We ran r2SCAN molecular dynamics on the recoil ejection of HfCl from the surface of reconstructed clean m-HfO2(001) surface, subsequently with O exchanged for 2 Cl (2.8 per nm²) (E_kick = 25.31 eV away from the surface along its normal, on HfCl as a whole incl. bridging ligands, single run, 5 Hf-O, 1 Hf-Cl and 1 Cl-Hf anchoring bonds, Hf 3.62 Å below the topmost atom, 1.06 nm² cell, 0 K, fragment tracked as kicked atoms with attached ligands, dissociated ones removed) and found that its magnetic moment within the departing fragment's atomic spheres (at 244.41 fs) is 0.03 μB.